Computed values

* a 3-layer stack of MoSe2 in AbA CaC AbA stacking, sites lettered from the bottom, anions in capitals, in an applied vertical field D/ε0, positive upward, atoms held fixed, steps are vacuum above minus below, without the applied field's own drop: DFT (LDA) (remark: not checked against measurements) electrostatic potential step at 2 V/nm 3385.5 mV